Relaxed structures from a DFT study of interstitial O near the interface of SiO2 on Si(111)

They can include metastable forms and reference structures, such as a clean host or a free molecule. Learned potentials proposed many of the starting structures, and made any amorphous part.

A periodic cell (H6O86Si182, charge -1, net moment 1 μB), relaxed in r2SCAN:
274
Lattice="11.5491 0 0 0 13.3358 0 -0.2515 0.7446 30.4363" pbc="T T T"
Si 9.58 3.68 0.55
Si 7.61 0.231 0.719
Si 11.432 0.306 0.681
Si 1.954 3.474 0.745
Si 0.035 6.93 0.726
Si 3.768 6.973 0.727
Si 1.851 10.296 0.719
Si 9.585 10.279 0.674
Si 5.592 10.363 0.678
Si 3.774 0.41 0.786
Si 5.678 3.619 0.804
Si 7.632 6.881 0.812
Si 7.581 9.191 1.331
Si 7.668 2.508 1.38
Si 11.461 2.526 1.446
Si 1.841 12.54 1.431
Si 1.906 5.746 1.466
Si 9.617 5.844 1.491
Si 3.75 9.181 1.533
Si 11.491 9.16 1.49
Si 5.661 12.542 1.524
Si 9.548 12.488 1.493
Si 5.672 5.842 1.551
Si 3.824 2.523 1.747
Si 7.611 9.168 3.738
Si 7.652 2.492 3.774
Si 11.47 2.5 3.82
Si 1.876 5.785 3.833
Si 9.587 5.819 3.841
Si 11.477 9.15 3.84
Si 1.842 12.507 3.807
Si 9.551 12.485 3.842
Si 5.689 5.833 3.888
Si 3.77 9.164 3.873
Si 5.681 12.503 3.871
Si 3.793 2.497 4.035
Si 9.552 1.377 4.611
Si 7.641 4.71 4.597
Si 11.491 4.705 4.64
Si 1.847 8.02 4.612
Si 5.71 8.064 4.625
Si 9.529 8.055 4.592
Si 3.75 11.391 4.644
Si 7.616 11.367 4.601
Si 11.477 11.377 4.617
Si 1.825 1.37 4.657
Si 5.746 1.378 4.666
Si 3.782 4.731 4.713
Si 1.831 1.355 7.013
Si 5.727 1.36 7.01
Si 9.548 1.366 6.972
Si 3.78 4.711 7.041
Si 7.637 4.705 6.957
Si 11.484 4.7 6.989
Si 1.85 8.021 6.966
Si 5.709 8.047 6.981
Si 9.539 8.039 6.964
Si 3.761 11.373 7
Si 7.625 11.355 6.964
Si 11.471 11.366 6.972
Si 7.637 0.232 7.771
Si 11.452 0.24 7.787
Si 3.776 0.259 7.787
Si 1.846 3.584 7.783
Si 5.722 3.59 7.762
Si 9.55 3.59 7.752
Si 3.778 6.937 7.777
Si 7.621 6.923 7.771
Si 11.47 6.927 7.758
Si 1.832 10.239 7.761
Si 5.696 10.263 7.772
Si 9.548 10.254 7.768
Si 1.847 3.577 10.128
Si 5.727 3.577 10.105
Si 9.549 3.585 10.101
Si -0.068 6.918 10.118
Si 3.777 6.914 10.122
Si 7.619 6.915 10.137
Si 1.825 10.221 10.114
Si 5.699 10.247 10.129
Si 9.55 10.246 10.133
Si 7.627 13.556 10.122
Si 11.445 13.562 10.144
Si 3.773 13.582 10.152
Si 7.642 2.444 10.883
Si 3.793 2.495 10.888
Si 11.457 2.462 10.885
Si 1.856 5.797 10.913
Si 5.687 5.785 10.913
Si 9.557 5.81 10.889
Si 3.761 9.134 10.89
Si 7.627 9.143 10.923
Si 1.831 12.439 10.887
Si 5.7 12.459 10.935
Si 11.452 9.12 10.955
Si 9.52 12.454 10.966
Si 7.657 2.428 13.229
Si -0.088 2.454 13.226
Si 3.807 2.513 13.233
Si 9.571 5.806 13.237
Si 3.756 9.116 13.23
Si 1.82 12.41 13.232
Si 1.868 5.785 13.275
Si 5.679 5.763 13.27
Si 7.631 9.135 13.284
Si 11.437 9.099 13.334
Si 5.694 12.446 13.299
Si 9.491 12.447 13.34
Si 1.879 1.337 13.844
Si 7.655 4.659 13.932
Si 5.705 1.364 14.004
Si -0.067 4.67 14.019
Si 5.692 8.006 13.958
Si 3.752 11.32 14.034
Si 9.566 1.349 14.108
Si 1.853 8 14.063
Si 11.419 11.338 14.08
Si 3.758 4.695 14.187
Si 9.496 7.982 14.155
Si 7.574 11.318 14.202
Si 1.92 1.302 16.127
Si 7.679 4.603 16.242
Si 5.701 1.356 16.339
Si 5.678 7.98 16.271
Si -0.043 4.668 16.363
Si 1.867 7.982 16.414
Si 3.718 11.283 16.38
Si 11.357 11.314 16.439
Si 9.597 1.353 16.495
Si 3.757 4.701 16.63
Si 9.448 7.902 16.558
Si 7.511 11.275 16.626
Si 3.789 13.528 17.02
Si 1.798 3.417 17.137
Si 5.777 3.577 17.133
Si 1.742 10.216 17.112
Si 0.061 13.575 17.066
Si 9.599 3.615 17.228
Si 7.421 6.718 17.179
Si -0.061 6.877 17.168
Si 7.595 13.593 17.151
Si 3.84 7.016 17.341
Si 5.517 10.077 17.302
Si 9.463 10.131 17.334
H 3.757 13.579 18.499
O 0.543 13.765 18.642
O 1.482 2.984 18.716
O 6.126 3.76 18.739
O 6.902 6.332 18.714
O 1.61 10.245 18.738
O 7.419 0.523 18.766
O 9.718 3.819 18.869
O 4.14 7.395 18.894
O 5.175 9.771 18.874
O 9.529 9.972 18.977
Si 1.191 1.616 19.539
Si 0.075 6.778 19.504
Si 6.528 5.045 19.659
H 1.113 5.814 19.937
O 10.148 6.217 19.989
Si 4.562 8.677 19.993
O 0.428 8.26 20.096
Si 1.548 9.453 20.147
O 7.95 11.692 20.102
Si 8.03 13.294 20.138
O 2.563 1.109 20.224
Si 9.486 4.741 20.199
O 9.559 13.776 20.29
Si 8.836 10.366 20.398
O 7.896 4.755 20.472
O 3.006 8.913 20.483
O 0.141 1.874 20.732
O 5.271 5.161 20.681
O 5.677 7.856 20.93
O 7.88 9.218 20.97
O 1.073 10.569 21.215
O 7.233 0.578 21.363
Si 10.631 0.858 21.417
O 5.131 9.744 21.422
O 4.778 1.452 21.526
O 10.174 4.127 21.509
O 9.998 10.679 21.469
Si 3.178 1.498 21.659
O -0.167 12.86 21.919
Si 6.599 9.253 22.009
Si -0.148 11.242 22.008
O 2.676 2.986 22.084
Si 5.161 5.415 22.277
Si 6.036 0.892 22.36
O 9.974 1.74 22.619
O 1.396 6.935 22.623
O 6.636 5.908 22.694
O 3.932 6.381 22.742
O 6.904 10.69 22.827
O 2.661 13.794 22.798
Si 10.408 3.298 22.865
H 0.665 7.413 23.019
O 5.032 4.042 23.149
O 5.589 12.925 23.167
O 0.392 3.309 23.294
O 6.579 1.97 23.423
O 6.895 8.328 23.364
Si 1.969 3.379 23.497
Si 2.554 6.358 23.603
O 0.033 10.845 23.556
Si 6.221 11.635 23.896
O 2.338 4.827 24.038
Si 6.949 6.848 23.952
O 9.65 4.004 24.092
Si 5.967 3.236 24.188
Si 2.338 0.715 24.371
O 2.431 2.307 24.62
O 8.368 6.327 24.601
O 0.822 13.624 24.683
O 7.202 4.024 24.848
O 4.972 11.054 24.769
H 9.942 13.04 24.844
Si 0.813 10.593 24.932
O 2.4 10.877 24.867
Si 8.613 4.769 25.04
O 5.756 6.561 25.049
O 2.453 7.137 25.036
O 7.376 12.072 24.955
O 0.666 9.031 25.276
O 3.404 13.245 25.279
O 5.041 2.798 25.439
Si 3.661 11.656 25.496
Si 11.179 13.048 25.616
O 0.134 11.554 26.046
Si 1.553 7.959 26.091
Si 7.613 12.137 26.532
O 9.099 4.679 26.591
Si 5.745 6.261 26.637
O 9.004 11.387 26.918
O 10.961 13.957 26.931
Si 5.087 3.256 26.98
O 0.421 7.173 26.975
O 7.659 13.687 26.959
O 5.804 4.707 27.079
O 7.064 7.032 27.13
O 3.833 11.454 27.103
O 2.549 8.65 27.169
O 4.406 6.819 27.321
O 6.444 11.402 27.353
O 3.614 3.348 27.615
O 5.881 2.142 27.832
O 10.914 3.151 27.762
O 10.676 9.422 27.783
O 1.552 1.778 27.922
Si 9.441 3.801 27.907
Si -0.049 1.663 28.021
O 8.414 2.583 28.023
O 9.509 7.098 28.02
Si 3.834 8.146 28.013
O 4.992 9.271 27.991
Si 5.069 10.888 27.982
Si 7.305 1.442 28.078
Si 10.949 7.831 28.052
Si 9.348 10.314 28.072
Si 8.007 7.661 28.239
O 8.102 9.274 28.185
Si 2.668 2.644 28.701
O 9.362 4.587 29.333
O 7.304 0.738 29.526
O 11.06 1.101 29.476
O 0.012 7.647 29.531
O 3.416 7.796 29.526
O 9.487 11.113 29.469
O 5.013 11.375 29.518
O 3.495 1.585 29.622
O 1.955 3.817 29.587
O 7.34 7.261 29.643
H 1.619 10.986 29.663
H 5.256 4.373 29.761

A periodic cell (H6O86Si182), relaxed in r2SCAN:
274
Lattice="11.5491 0 0 0 13.3358 0 -0.2515 0.7446 30.4363" pbc="T T T"
Si 9.621 3.711 0.538
Si 7.535 0.299 0.724
Si 11.412 0.305 0.653
Si 3.769 0.417 0.727
Si 1.996 3.482 0.683
Si 0.056 6.933 0.744
Si 3.796 6.992 0.718
Si 1.856 10.293 0.71
Si 9.577 10.281 0.685
Si 5.597 10.368 0.719
Si 5.704 3.623 0.788
Si 7.654 6.886 0.819
Si 11.498 2.53 1.406
Si 7.699 2.55 1.4
Si 1.937 5.746 1.448
Si 7.584 9.188 1.352
Si 1.835 12.545 1.391
Si 9.503 12.511 1.438
Si 5.689 5.842 1.54
Si 9.637 5.855 1.51
Si 11.495 9.167 1.491
Si 5.636 12.552 1.548
Si 3.749 9.185 1.551
Si 3.845 2.519 1.713
Si 7.606 9.149 3.746
Si 7.659 2.49 3.785
Si 11.481 2.482 3.786
Si 1.886 5.763 3.817
Si 11.473 9.135 3.836
Si 1.834 12.488 3.774
Si 9.526 12.478 3.798
Si 5.692 5.811 3.877
Si 9.59 5.803 3.85
Si 3.763 9.143 3.881
Si 5.659 12.49 3.883
Si 3.794 2.473 4.007
Si 1.827 1.344 4.634
Si 9.56 1.36 4.595
Si 7.642 4.7 4.607
Si 11.5 4.679 4.623
Si 1.841 7.995 4.605
Si 5.705 8.04 4.621
Si 9.527 8.038 4.592
Si 3.732 11.37 4.64
Si 7.605 11.354 4.587
Si 11.459 11.368 4.588
Si 5.748 1.366 4.663
Si 3.787 4.703 4.699
Si 7.611 11.322 6.945
Si 1.825 1.306 6.993
Si 5.719 1.325 7.008
Si 9.548 1.325 6.96
Si 3.775 4.668 7.027
Si 7.631 4.672 6.961
Si 11.48 4.656 6.971
Si 1.839 7.979 6.955
Si 5.701 8.006 6.973
Si 9.529 8.005 6.958
Si 3.744 11.329 6.991
Si 11.453 11.331 6.952
Si 9.546 3.548 7.742
Si 11.459 6.883 7.739
Si 1.814 10.198 7.747
Si 3.769 0.21 7.775
Si 7.634 0.193 7.763
Si 11.448 0.195 7.787
Si 1.841 3.533 7.759
Si 5.717 3.554 7.762
Si 3.77 6.895 7.762
Si 7.614 6.889 7.771
Si 5.687 10.223 7.757
Si 9.528 10.22 7.757
Si 1.833 3.501 10.098
Si 5.714 3.523 10.103
Si 9.538 3.524 10.091
Si 3.765 6.856 10.105
Si 7.604 6.863 10.133
Si 11.462 6.858 10.092
Si 1.803 10.16 10.101
Si 5.686 10.189 10.113
Si 9.509 10.194 10.122
Si 3.761 13.505 10.138
Si 7.617 13.494 10.116
Si 11.435 13.492 10.15
Si 3.782 2.416 10.855
Si 7.631 2.381 10.873
Si 11.445 2.396 10.876
Si 1.841 5.724 10.862
Si 5.676 5.736 10.91
Si 9.544 5.753 10.877
Si 3.752 9.078 10.873
Si 7.6 9.082 10.944
Si 11.417 9.066 10.919
Si 1.824 12.365 10.902
Si 5.694 12.393 10.936
Si 9.506 12.389 10.983
Si 7.64 2.345 13.215
Si -0.105 2.371 13.216
Si 3.79 2.398 13.185
Si 1.845 5.687 13.206
Si 9.556 5.736 13.22
Si 3.738 9.047 13.211
Si 5.662 5.699 13.265
Si 11.364 9.04 13.285
Si 7.581 9.053 13.319
Si 1.815 12.311 13.255
Si 5.69 12.356 13.305
Si 9.466 12.362 13.366
Si 1.864 1.245 13.837
Si 7.645 4.583 13.905
Si 1.803 7.924 13.924
Si 5.696 1.279 14.003
Si -0.079 4.595 13.996
Si 5.643 7.927 14.038
Si 9.552 1.273 14.114
Si 3.747 4.578 14.101
Si 3.767 11.23 14.08
Si 11.407 11.251 14.114
Si 9.468 7.905 14.171
Si 7.553 11.228 14.265
Si 1.886 1.172 16.115
Si 7.671 4.509 16.203
Si 1.711 7.926 16.224
Si 5.667 1.256 16.336
Si -0.051 4.595 16.332
Si 5.55 7.862 16.375
Si 3.764 11.175 16.443
Si 9.564 1.268 16.497
Si 3.714 4.511 16.491
Si 11.339 11.197 16.482
Si 9.413 7.803 16.576
Si 7.467 11.165 16.715
Si 1.775 3.298 17.102
Si 5.803 3.483 17.117
Si 1.797 10.094 17.093
Si 3.769 13.438 17.059
Si 0.042 13.473 17.091
Si 9.615 3.552 17.237
Si 7.388 6.61 17.183
Si -0.058 6.791 17.202
Si 3.623 6.783 17.223
Si 7.577 13.512 17.2
Si 9.454 10.019 17.417
Si 5.505 9.908 17.538
H 3.732 13.53 18.536
O 3.059 7.138 18.638
O 1.5 2.913 18.685
O 6.196 3.645 18.696
O 6.892 6.226 18.696
O 1.755 10.074 18.7
O 0.508 13.715 18.653
O 7.414 0.501 18.797
O 9.775 3.817 18.852
O 5.229 9.546 19.112
O 9.487 9.846 19.058
Si 1.155 1.579 19.547
Si 0.181 6.739 19.558
Si 6.554 4.927 19.665
O 10.193 6.235 19.947
H 1.124 5.706 20.016
O 0.552 8.217 20.143
O 7.969 11.671 20.085
Si 9.539 4.758 20.185
Si 1.636 9.437 20.182
Si 8.027 13.279 20.181
O 2.482 1.037 20.265
O 9.55 13.762 20.339
O 7.956 4.718 20.443
Si 4.681 8.803 20.532
Si 8.879 10.385 20.474
O 0.082 1.921 20.685
O 5.349 4.957 20.69
O 5.083 7.288 20.68
O 3.103 9.114 20.71
O 1.066 10.666 21.067
O 7.954 9.318 21.248
O 7.226 0.537 21.407
Si 10.624 0.906 21.446
O 4.75 1.333 21.373
O 10.229 4.176 21.499
O 10.05 10.791 21.485
Si 3.178 1.461 21.658
O 5.396 9.584 21.777
Si 5.131 6.053 21.944
O -0.11 12.939 21.937
Si -0.066 11.32 21.987
O 2.761 2.967 22.092
Si 6.045 1.124 22.304
Si 6.862 9.61 22.433
O 6.612 6.556 22.525
O 9.979 1.806 22.635
O 3.782 6.736 22.681
O 1.205 6.987 22.754
Si 10.446 3.364 22.868
O 2.714 13.798 22.853
O 6.505 2.485 22.986
O 7.026 11.136 22.953
O 5.085 4.714 23.092
O 0.442 3.352 23.229
H 0.418 7.232 23.245
O 5.703 13.381 23.444
Si 2.018 3.438 23.467
O 0.196 10.866 23.502
Si 2.502 6.459 23.594
O 7.155 8.694 23.753
Si 5.907 3.665 23.924
O 2.39 4.894 23.957
Si 7.018 7.085 23.976
O 9.711 4.095 24.093
Si 6.295 12.03 24.065
Si 2.321 0.786 24.4
O 8.423 6.428 24.538
O 2.397 2.375 24.63
O 0.795 13.686 24.645
O 7.214 4.175 24.745
O 5.047 11.311 24.805
H 9.949 13.012 24.822
Si 0.907 10.62 24.919
O 2.497 10.908 24.906
Si 8.63 4.869 24.995
O 5.823 6.729 25.042
O 4.975 3.031 25.118
O 2.465 7.147 25.08
O 7.44 12.37 25.139
O 0.716 9.074 25.297
O 3.335 13.343 25.387
Si 3.69 11.773 25.557
Si 11.19 13.057 25.585
O 0.191 11.581 26.006
Si 1.595 7.999 26.117
O 9.078 4.734 26.565
Si 5.769 6.291 26.595
Si 5.048 3.274 26.706
Si 7.733 12.247 26.698
O 9.077 11.373 26.93
O 10.968 13.938 26.914
O 5.746 4.718 26.959
O 0.472 7.202 27
O 3.901 11.535 27.15
O 7.122 6.946 27.161
O 2.595 8.705 27.188
O 7.959 13.736 27.246
O 4.461 6.873 27.323
O 5.879 2.061 27.39
O 3.618 3.273 27.463
O 6.521 11.525 27.473
O 10.799 3.114 27.725
O 10.73 9.43 27.832
O 1.507 1.823 27.924
Si 9.389 3.882 27.905
Si -0.091 1.665 27.999
O 9.558 7.105 28.029
Si 3.898 8.206 28.002
O 5.062 9.33 27.959
Si 5.131 10.946 28.017
Si 7.24 1.568 28.074
Si 10.995 7.836 28.075
O 8.13 9.258 28.14
Si 9.381 10.293 28.082
O 8.226 2.815 28.17
Si 8.048 7.645 28.234
Si 2.697 2.656 28.619
O 9.448 4.681 29.335
O 11.022 1.094 29.454
O 2.051 3.863 29.528
O 3.492 7.864 29.524
O 9.464 11.093 29.484
O 6.972 0.981 29.553
O 3.517 1.598 29.564
O 0.048 7.634 29.557
O 5.012 11.372 29.567
H 5.307 4.352 29.739
O 7.387 7.282 29.655
H 1.626 10.953 29.657

A periodic cell (H6O86Si182, charge -1, net moment 1 μB), relaxed in r2SCAN:
274
Lattice="11.5491 0 0 0 13.3358 0 -0.2515 0.7446 30.4363" pbc="T T T"
Si 9.532 3.622 0.572
Si 7.596 0.194 0.657
Si 11.428 0.273 0.696
Si 1.939 3.449 0.741
Si 0.021 6.9 0.737
Si 3.74 6.932 0.739
Si 1.838 10.277 0.72
Si 5.595 10.332 0.698
Si 9.577 10.259 0.671
Si 3.77 0.388 0.791
Si 5.655 3.599 0.816
Si 7.605 6.851 0.848
Si 7.579 9.166 1.348
Si 7.629 2.461 1.389
Si 11.445 2.501 1.441
Si 1.838 12.52 1.443
Si 1.884 5.715 1.489
Si 9.598 5.807 1.487
Si 11.479 9.137 1.49
Si 3.737 9.153 1.521
Si 5.659 12.521 1.518
Si 9.529 12.469 1.481
Si 5.645 5.817 1.579
Si 3.803 2.501 1.756
Si 7.629 2.475 3.782
Si 11.458 2.495 3.82
Si 9.573 5.808 3.842
Si 11.464 9.145 3.842
Si 7.604 9.162 3.752
Si 1.835 12.501 3.818
Si 9.534 12.482 3.835
Si 1.86 5.777 3.853
Si 5.67 5.826 3.912
Si 3.76 9.156 3.867
Si 5.676 12.501 3.869
Si 3.776 2.492 4.045
Si 9.539 1.373 4.606
Si 7.627 4.701 4.595
Si 11.477 4.697 4.647
Si 1.838 8.018 4.612
Si 9.522 8.046 4.596
Si 5.699 8.063 4.629
Si 3.747 11.385 4.638
Si 7.607 11.364 4.605
Si 11.465 11.375 4.611
Si 1.811 1.366 4.662
Si 5.728 1.371 4.674
Si 3.766 4.723 4.729
Si 1.82 1.366 7.019
Si 5.714 1.369 7.018
Si 9.538 1.377 6.967
Si 7.627 4.714 6.956
Si 11.475 4.708 6.996
Si 1.845 8.032 6.968
Si 9.535 8.046 6.969
Si 5.703 8.061 6.987
Si 3.758 11.383 6.999
Si 7.619 11.366 6.968
Si 11.463 11.377 6.97
Si 3.769 4.72 7.055
Si 9.54 3.6 7.744
Si 7.631 0.246 7.765
Si 3.767 0.269 7.788
Si 11.441 0.252 7.779
Si 1.839 3.594 7.791
Si 5.716 3.602 7.763
Si 3.775 6.949 7.776
Si 7.616 6.933 7.767
Si 11.468 6.937 7.757
Si 1.829 10.252 7.752
Si 5.693 10.278 7.773
Si 9.544 10.265 7.766
Si 7.625 0.249 10.115
Si 11.437 0.256 10.134
Si 1.846 3.6 10.138
Si 5.729 3.602 10.107
Si 9.543 3.61 10.091
Si -0.06 6.94 10.117
Si 3.782 6.938 10.122
Si 7.622 6.938 10.135
Si 1.83 10.247 10.107
Si 5.703 10.277 10.131
Si 9.555 10.271 10.133
Si 3.771 0.272 10.155
Si 3.799 2.521 10.888
Si 7.645 2.469 10.88
Si 11.447 2.493 10.875
Si 1.865 5.823 10.913
Si 5.695 5.811 10.91
Si 9.564 5.833 10.877
Si -0.086 9.145 10.943
Si 3.769 9.159 10.881
Si 7.633 9.168 10.914
Si 1.822 12.469 10.867
Si 5.706 12.492 10.931
Si 9.519 12.483 10.954
Si -0.099 2.501 13.215
Si 7.664 2.467 13.23
Si 3.82 2.553 13.236
Si 9.588 5.835 13.224
Si 3.767 9.16 13.221
Si 1.806 12.46 13.209
Si 1.886 5.825 13.278
Si 5.695 5.804 13.271
Si -0.093 9.135 13.322
Si 7.648 9.169 13.276
Si 5.708 12.497 13.297
Si 9.492 12.494 13.329
Si 1.871 1.391 13.803
Si 7.673 4.7 13.932
Si 5.705 8.051 13.95
Si 5.721 1.412 14.022
Si -0.048 4.712 14.021
Si 3.752 11.38 13.981
Si 9.568 1.392 14.123
Si 1.876 8.043 14.06
Si 9.521 8.011 14.121
Si 11.413 11.375 14.06
Si 3.779 4.736 14.188
Si 7.589 11.351 14.185
Si 1.837 1.444 16.077
Si 7.723 4.638 16.248
Si 5.746 7.978 16.263
Si 3.444 11.541 16.282
Si 5.704 1.426 16.368
Si -0.022 4.752 16.371
Si 1.91 8.073 16.417
Si 11.279 11.388 16.417
Si 9.581 1.419 16.527
Si 9.492 7.944 16.513
Si 3.786 4.746 16.64
Si 7.593 11.333 16.604
Si 3.699 13.727 16.965
Si 1.634 10.318 17.065
Si 0.043 13.64 17.061
Si 1.799 3.506 17.154
Si 5.824 3.649 17.169
Si 7.495 6.752 17.154
Si -0.017 6.958 17.172
Si 7.585 13.638 17.199
Si 9.64 3.684 17.25
Si 3.882 7.059 17.338
Si 9.476 10.147 17.305
O 4.488 10.787 17.289
Si 5.859 9.97 17.46
H 3.646 13.664 18.443
O 0.565 0.457 18.634
O 1.536 3.005 18.729
O 6.96 6.463 18.719
O 1.64 10.358 18.708
O 7.414 0.483 18.833
O 6.199 3.866 18.778
O 9.779 3.926 18.892
O 4.188 7.396 18.955
O 9.513 9.889 18.953
O 5.754 9.546 19.053
Si 1.219 1.635 19.535
Si 0.256 6.822 19.493
Si 6.62 5.168 19.66
H 1.288 5.811 19.823
Si 4.7 8.633 19.913
O 10.354 6.278 20.087
O 0.775 8.263 20.103
Si 1.738 9.585 20.113
O 8.008 11.639 20.149
Si 9.587 4.837 20.23
Si 8.05 13.247 20.187
O 2.56 1.101 20.265
O 9.562 13.773 20.347
O 3.308 9.301 20.413
Si 8.924 10.331 20.391
O 7.991 4.931 20.483
O 0.151 1.901 20.717
O 5.366 5.365 20.683
O 8.03 9.201 21.124
O 1.226 10.619 21.245
O 5.555 8.364 21.292
Si 10.677 0.869 21.427
O 10.142 10.663 21.38
O 7.236 13.774 21.447
O 4.793 1.378 21.546
O 10.179 4.147 21.549
Si 3.193 1.456 21.697
O -0.1 12.871 21.905
Si -0.047 11.256 21.99
Si 6.757 9.103 22.121
O 2.75 2.952 22.151
Si 5.233 5.497 22.29
Si 6.042 0.846 22.41
O 1.416 6.761 22.59
O 6.331 10.581 22.629
O 10.062 1.746 22.653
O 6.679 6.077 22.704
O 3.968 6.409 22.768
O 2.669 13.76 22.842
Si 10.466 3.312 22.886
H 0.629 7.175 22.947
O 5.159 4.079 23.069
O 0.456 3.409 23.278
O 5.56 12.937 23.29
O 6.604 1.959 23.422
Si 2.023 3.366 23.546
O 7.162 8.382 23.535
O 0.034 10.823 23.534
Si 2.583 6.31 23.624
Si 6.048 11.537 23.894
O 9.708 3.96 24.144
O 2.49 4.78 24.109
Si 7.056 6.856 24.052
Si 6.004 3.247 24.162
Si 2.29 0.677 24.405
O 2.378 2.264 24.673
O 8.454 6.285 24.662
O 0.766 13.577 24.663
O 7.238 4.021 24.829
O 4.836 11.01 24.818
O 2.312 10.847 24.947
O 7.342 11.75 24.859
H 9.872 13.069 24.859
O 2.394 7.137 25.013
Si 0.729 10.56 24.954
Si 8.664 4.718 25.084
O 5.807 6.567 25.069
O 0.584 8.998 25.29
O 5.018 2.85 25.376
O 3.324 13.213 25.353
Si 3.558 11.628 25.589
Si 11.118 13.044 25.619
O 0.019 11.529 26.036
Si 1.485 7.925 26.094
Si 7.549 11.975 26.453
O 9.106 4.627 26.634
Si 5.741 6.244 26.661
O 7.532 13.543 26.836
Si 5.085 3.237 26.945
O 8.952 11.294 26.894
O 10.956 13.955 26.932
O 0.363 7.12 26.968
O 5.81 4.685 27.066
O 7.051 7.017 27.161
O 2.491 8.593 27.177
O 3.765 11.417 27.182
O 4.371 6.784 27.289
O 6.372 11.256 27.267
O 3.623 3.309 27.599
O 5.906 2.1 27.732
O 8.475 2.405 27.846
O 10.934 3.129 27.82
O 10.642 9.367 27.788
O 1.566 1.747 27.922
Si 9.424 3.695 27.919
Si 7.298 1.333 27.974
Si -0.033 1.633 28.046
Si 3.77 8.078 28.029
O 4.914 9.212 28.037
Si 5.028 10.822 28.012
O 9.48 7.044 28.089
Si 10.92 7.78 28.078
Si 9.321 10.268 28.089
O 8.079 9.231 28.245
Si 7.982 7.62 28.299
Si 2.679 2.62 28.703
O 9.228 4.443 29.343
O 11.078 1.044 29.483
O 0.02 7.612 29.538
O 3.362 7.689 29.528
O 9.476 11.104 29.458
O 5.069 11.353 29.523
O 7.301 14.029 29.453
O 3.512 1.568 29.622
O 1.966 3.798 29.579
O 7.28 7.214 29.677
H 1.599 10.982 29.663
H 5.232 4.365 29.771
